Calculated properties

## cubic GaN (space group F-43m), tensile axis ∥ [100], all other σ_ij = 0
DFT-r2SCAN results
separation of the gallium–nitrogen neighbours most extended by the load at 0% applied tensile strain: 1.950 Å
separation of the gallium–nitrogen neighbours most extended by the load at 1% applied tensile strain: 1.953 Å
separation of the gallium–nitrogen neighbours most extended by the load at 2.5% applied tensile strain: 1.956 Å
separation of the gallium–nitrogen neighbours most extended by the load at 5% applied tensile strain: 1.963 Å
separation of the gallium–nitrogen neighbours most extended by the load at 7.5% applied tensile strain: 1.971 Å
separation of the gallium–nitrogen neighbours most extended by the load at 10% applied tensile strain: 1.981 Å